ordered Sn0.4Ge0.3Si0.3 (space group Imm2, orthorhombic), -3% biaxial strain in the (001) plane; PBEsol; density of states within about 0.2 eV of the Fermi level 0.118 states/eV per atom; energy relative to the unstrained cell 15.98 meV/atom; mean in-plane stress, positive in tension -3.155 GPa
LaPdSi2 (space group Cmcm, orthorhombic), +1.5% biaxial strain in the (001) plane; PBEsol; density of states within about 0.2 eV of the Fermi level 0.423 states/eV per atom; energy relative to the unstrained cell 4.752 meV/atom; mean in-plane stress, positive in tension 2.625 GPa
CsFe2Bi2 (space group I4/mmm); PBEsol; density of states within about 0.2 eV of the Fermi level 0.473 states/eV per atom; spin polarisation near the Fermi level 9.67 %; largest spin moment on one atom 2.308 μB
MoCo3Si4 (space group R3, rhombohedral), +1% biaxial strain in the (0001) plane; r2SCAN; density of states within about 0.2 eV of the Fermi level 0.710 states/eV per atom; energy relative to the unstrained cell 2.545 meV/atom; mean in-plane stress, positive in tension 3.258 GPa
TaRuCoGa (space group F-43m, cubic), +2% biaxial strain in the (111) plane; r2SCAN; density of states within about 0.2 eV of the Fermi level 0.339 states/eV per atom; mean Fermi velocity 3.807 10⁵ m/s; spin polarisation near the Fermi level 95.04 %; largest spin moment on one atom 1.193 μB; orbital moment of the most magnetic element 0.048 μB; energy relative to the unstrained cell 14.40 meV/atom
RhPdNi2Ge2 (space group P4mm, tetragonal), -0.75% uniaxial strain along [100]; PBEsol; density of states within about 0.2 eV of the Fermi level 0.391 states/eV per atom; energy relative to the unstrained cell 0.227 meV/atom; uniaxial stress, positive in tension -0.683 GPa
Nb3In (space group P4/mmm); r2SCAN; density of states within about 0.2 eV of the Fermi level 0.602 states/eV per atom; shear modulus (Hill average) 60.66 GPa; Young's modulus (Hill average) 160.3 GPa; elastic constant C11 230.2 GPa; elastic constant C12 126.2 GPa; elastic constant C13 112.3 GPa
TiTa2W6 (space group P-31m, trigonal); mBEEF; density of states within about 0.2 eV of the Fermi level 0.652 states/eV per atom
RbCuScF6 (space group P312, trigonal), on the lattice of RbCuAlF6; PBEsol (remark: doubtful: the average over energy may be far from the value at the Fermi level itself, and can even change the other way); density of states within about 0.2 eV of the Fermi level 0.612 states/eV per atom
Fe3Ir (space group P63/mmc), -1.5% biaxial strain in the (0001) plane; PBEsol; density of states within about 0.2 eV of the Fermi level 1.178 states/eV per atom; energy relative to the unstrained cell 12.15 meV/atom; mean in-plane stress, positive in tension -11.92 GPa
La2YBiTe2 (space group Imm2, orthorhombic), +2.4% uniaxial strain along [001]; PBEsol; density of states within about 0.2 eV of the Fermi level 0.562 states/eV per atom; energy relative to the unstrained cell 2.851 meV/atom; uniaxial stress, positive in tension 1.163 GPa
TiAuNiGa (space group F-43m, cubic); LDA (VWN); density of states within about 0.2 eV of the Fermi level 0.625 states/eV per atom; mean Fermi velocity 3.867 10⁵ m/s
TiVMo2O6 (space group R3, rhombohedral), +1% uniaxial strain along [0001]; PBEsol (remark: doubtful); density of states within about 0.2 eV of the Fermi level 0.532 states/eV per atom; spin polarisation near the Fermi level -38.94 %; largest spin moment on one atom 0.972 μB; energy relative to the unstrained cell 0.855 meV/atom; uniaxial stress, positive in tension 2.407 GPa
Ge3S2Te4 (space group P3m1), -0.5% biaxial strain in the (0001) plane; LDA; density of states within about 0.2 eV of the Fermi level 0.694 states/eV per atom
B2 RhIn, +1.5% uniaxial strain along [111], other dimensions held; r2SCAN; density of states within about 0.2 eV of the Fermi level 0.592 states/eV per atom; mean Fermi velocity 3.885 10⁵ m/s; energy relative to the unstrained cell 2.849 meV/atom; uniaxial stress, positive in tension 3.839 GPa
SrCoPdO6 (space group P312, trigonal), on the lattice of SrRhPdO6; PBEsol; density of states within about 0.2 eV of the Fermi level 0.552 states/eV per atom; spin polarisation near the Fermi level -67.69 %; largest spin moment on one atom 1.216 μB
Sc3RhCu2Al3 (space group P-62m); WC; density of states within about 0.2 eV of the Fermi level 0.842 states/eV per atom
BiTiF6 (space group R-3); PBEsol; density of states within about 0.2 eV of the Fermi level 0.844 states/eV per atom; spin polarisation near the Fermi level 99.99 %; largest spin moment on one atom 0.858 μB
U2N2Te (space group P-3m1, trigonal); PBEsol; density of states within about 0.2 eV of the Fermi level 1.884 states/eV per atom; spin polarisation near the Fermi level 79.34 %; shear modulus (Hill average) 68.68 GPa; Young's modulus (Hill average) 174.2 GPa; elastic constant C11 224.1 GPa; elastic constant C12 107.0 GPa
ZrNbSi2Bi2 (space group P4mm); HSE06 (remark: doubtful); density of states within about 0.2 eV of the Fermi level 0.232 states/eV per atom
Nb2Co4Si3 (space group P-3m1), on the lattice of Nb2Co4Al3; r2SCAN; density of states within about 0.2 eV of the Fermi level 0.411 states/eV per atom; spin polarisation near the Fermi level -8.29 %; largest spin moment on one atom 1.401 μB
Ge6SiC (space group P3m1, trigonal); GFN1-xTB (tight binding); density of states within about 0.2 eV of the Fermi level 0.128 states/eV per atom
SrAuAs (space group P-6m2), +2.4% biaxial strain in the (0001) plane, other dimensions held; v2-sregTM; density of states within about 0.2 eV of the Fermi level 0.045 states/eV per atom
NbWMoS6 (space group P3m1, trigonal), +3% uniaxial strain along [11-20]; rev-vdW-DF2; density of states within about 0.2 eV of the Fermi level 0.304 states/eV per atom